Simulation summary

Task: estimate the r2SCAN with HSE06's edges result for delta-NTa.
Answer: n-type Schottky barrier height on GaN(10$\bar{1}$0) (r2SCAN with HSE06 band edges) 1.08 eV and Φ$_{Bp}$ on GaN(10$\bar{1}$0) (r2SCAN, HSE06 band edges) 2.11 eV

Q: What does r2SCAN+rVV10 give for Ga$_{2}$InN$_{3}$ [Cmc2$_{1}$, No. 36]?
A: The volumetric mass density is 6.55 g/cm^3, the energy relative to the most stable decomposition products is 10 meV per atom and the E$_{coh}$ is 4.37 eV per atom.

Task: estimate the r2SCAN+rVV10 with HSE06 band edges result for C2/m As2Te3(100) on P63/mmc YCuO2(10-10).
Answer: valence band offset of As$_{2}$Te$_{3}$ with respect to YCuO$_{2}$ 0.904 eV and conduction band offset of As$_{2}$Te$_{3}$ with respect to YCuO$_{2}$ -2.36 eV

Q: What does r2SCAN+rVV10 with HSE06 band edges give for 1L-MoTe$_{2}$/1L-WTeSe?
A: The conduction band offset of MoTe$_{2}$ with respect to WTeSe is 0.153 eV.

Task: estimate the r²SCAN result for the Mg$_{3}$La/HfO$_{2}$ interface (remark: a learned potential made the glass).
Answer: work function of the separated electrode 3.06 eV

Task: estimate the r²SCAN result for Ni$_{2}$Si$_{3}$Zr$_{2}$ [C2/m, No. 12].
Answer: theoretical bandgap energy 0.00 eV

Task: estimate the r2SCAN+rVV10 with HSE06 band edges result for Fm-3m Ag(110) on Pnma Ca3SiO(100) (remark: this method failed a lab check: a barrier's change between two metals on one substrate).
Answer: barrier height Φ$_{Bn}$ 0.705 eV and barrier height Φ$_{Bp}$ -0.152 eV

Task: estimate the r2SCAN+rVV10 with HSE06 band edges result for YB$_{6}$(110) [Pm$\bar{3}$m] on a PbTe(110) [Fm$\bar{3}$m] substrate (remark: this method failed a lab check: a barrier's change between two metals on one substrate).
Answer: barrier height Φ$_{Bp}$ 0.817 eV

Q: What does r2SCAN+rVV10 give for Pd$_{2}$Si(0001) [P$\bar{6}$2m] grown on Nb$_{4}$AlC$_{3}$(0001) [P6$_{3}$/mmc]?
A: The work of separation is 4.46 J m⁻², the shortest interatomic distance across the interface is 2.75 angstrom and the work function of Pd$_{2}$Si minus that of Nb$_{4}$AlC$_{3}$ is 0.0475 eV.

Q: What does r2SCAN+rVV10 give for As$_{2}$Se$_{3}$(010) [P2$_{1}$/c] grown on HfO$_{2}$(10$\bar{1}$) [P2$_{1}$/c]?
A: The work of separation is 0.470 J m⁻², the shortest interatomic distance across the interface is 1.78 angstrom and the interface dipole is 0.112 eV.

Q: What does r2SCAN+rVV10 give for Pm-3m ScRh3(111) on P63/mmc AgCoO2(0001) (remark: this method failed a lab check: work of separation)?
A: The work of separation is 2.61 J m⁻².

Q: What does r2SCAN+rVV10 give for AlGaAs$_{2}$(100) [P$\bar{4}$m2] [zincblende (110)] grown on AlF$_{3}$(10$\bar{1}$4) [R$\bar{3}$c]?
A: The work of separation is 0.915 J m⁻², the shortest interatomic distance across the interface is 1.80 angstrom and the interface dipole is -1.47 eV.